We ran ωB97M-V//r²SCAN+rVV10 on an inhibitor layer of CF3C2H4SH (bound by CF3C2H4SH + OH* → C3H4SF3* + H2O) on a-SiO2 slab with 4.1 surface OH per nm² (1.45 nm² cell) (remark: r2SCAN+rVV10 missed its lab check on layers' densities and losses; one patch of a glass that a learned potential made; the full layer is unfavourable at 200 °C and 100 Pa; the slab has a lower form; this layer may not form) and found that its saturation coverage (until sites run out or further molecules gain over 0.6 eV less than the first) is 3.4 molecules per nm².